DFT results

The reaction Ru(tmm)(CO)3 → Ru(tmm)(CO)2* + CO (Ru(tmm)(CO)3 = tricarbonyl(trimethylenemethane)ruthenium) at a full inhibitor layer of HCOOH (bound by HCOOH + NH2* → CHO2* + NH3; 4.3 per nm²), less one molecule per cell, on NH₂/NH-terminated amorphous Si₃N₄ (4.3 NH₂/nm², 4.3 NH/nm²) (10 Pa gas pressure, 1.16 nm² cell) was studied in transition-state theory on rev-vdW-DF2//r²SCAN+rVV10 (remark: not checked against measurements; an unconfirmed saddle; its edge-sharing tetrahedra may be unusually reactive; one patch of a glass that a learned potential made; the slab has a lower form; with estimated vibrations), where its log10 of the rate constant of the reaction from the adsorbed state in s⁻¹ (250 °C) equals -2.1.
Within transition-state theory on ωB97M-V//r²SCAN+rVV10, the reaction [C6H4N3]* + HfCp(NMe2)3 → NMe2* + [C6H4N3]Hf(C5H5)(NMe2)2 (HfCp(NMe2)3 = (cyclopentadienyl)tris(dimethylamido)hafnium) at a full inhibitor layer of benzotriazole (bound by benzotriazole + OH* → C6H4N3* + H2O; 2.1 per nm²) on amorphous SiO2 with 4.1 OH per nm² (1.45 nm² cell, gas at 10 Pa) (remark: not checked against measurements; an unconfirmed saddle; one patch of a glass that a learned potential made; the slab has a lower form; with estimated vibrations) is found to have a log10 of the rate constant of the reaction from the adsorbed state in s⁻¹ (250 °C) of -0.5.
Within transition-state theory on optB88-vdW//r²SCAN+rVV10, the reaction O-H* + HfCp2Me2 → O-Hf(C5H5)Me2* + CpH (HfCp2Me2 = bis(cyclopentadienyl)dimethylhafnium) at a full inhibitor layer of acetic acid (bound by AcOH + OH* → C2H3O2* + H2O; 6.7 per nm²), less one molecule per cell, on amorphous HfO2 with 6.7 OH per nm² (1.19 nm² cell, gas at 10 Pa) (remark: not checked against measurements; a surface atom is drawn up, over an unknown barrier; from a constrained structure, not a true saddle; one patch of a glass that a learned potential made; with estimated vibrations) is found to have a log10 of the rate constant of the reaction from the adsorbed state in s⁻¹ (250 °C) of -11.9.
The reaction aniline → NHPh* + H* (by N-H scission, on the surface's metal atoms) on Ru(0001), with a quarter layer of O in hcp hollows (2×2) (1.01 nm² cell, gas at 10 Pa) was studied in transition-state theory on rev-vdW-DF2//r²SCAN+rVV10 (remark: this method missed its lab check on sticking probabilities; with estimated vibrations), where its log10 of the rate constant of the reaction from the adsorbed state in s⁻¹ (250 °C) equals 0.4.
Within transition-state theory on rev-vdW-DF2//r²SCAN+rVV10, the reaction MoO2Cl2 → MoO2Cl2* (between the inhibitors) at a full inhibitor layer of pyridine (bound by pyridine → C5H4N* + ½ H2; 4.7 per nm²), less one molecule per cell, on bare W(110) (1.48 nm² cell, gas at 10 Pa) (remark: not checked against measurements; from a constrained structure, not a true saddle; the inhibitors move aside, over an unknown barrier; the top may be a constrained point on the way into the layer; with estimated vibrations) is found to have a log10 of the rate constant of the reaction from the adsorbed state in s⁻¹ (400 °C) of 4.0.
The reaction Hf(MeCp)2Me(OMe) → Hf(MeCp)2(OMe)* + Me* (Hf(MeCp)2Me(OMe) = methoxo(methyl)bis(methylcyclopentadienyl)hafnium) on amorphous Al₂O₃ film surface with an areal OH density of 7.2/nm² (10 Pa gas pressure, 2.22 nm² cell) was studied in transition-state theory on ωB97M-V//r²SCAN+rVV10 (remark: r2SCAN+rVV10 missed its lab check on sticking probabilities; includes a rearrangement of the surface; one patch of a glass that a learned potential made; the slab has a lower form; with estimated vibrations), where its log10 of the rate constant of the reaction from the adsorbed state in s⁻¹ (250 °C) equals 2.4.
Within transition-state theory on optB88-vdW//r²SCAN+rVV10, the reaction CoCp2 → C10H9Co* + H* (by C-H scission; CoCp2 = bis(cyclopentadienyl)cobalt) on Cu2O(100) with 5.6 bridging OH per nm² (a model of copper's native oxide) (1.43 nm² cell, gas at 10 Pa) (remark: r2SCAN+rVV10 missed its lab check on sticking probabilities; a higher saddle may lie on the way; with estimated vibrations) is found to have a log10 of the rate constant of the reaction from the adsorbed state in s⁻¹ (250 °C) of 0.4.
The reaction [C5H7O2]* + MoCp2H2 → H* + [C5H7O2]MoH(C5H5)2* (MoCp2H2 = bis(cyclopentadienyl)dihydridomolybdenum) at a full inhibitor layer of acetylacetone (enol) (bound by Hacac → C5H7O2* + ½ H2; 3.4 per nm²), less one molecule per cell, on bare TiN(100) (1.78 nm² cell, gas at 10 Pa) was studied in transition-state theory on optB88-vdW//r²SCAN+rVV10 (remark: not checked against measurements; from a constrained structure, not a true saddle; the constraint may raise the top; with estimated vibrations), where its log10 of the rate constant of the reaction from the adsorbed state in s⁻¹ (250 °C) equals -16.9.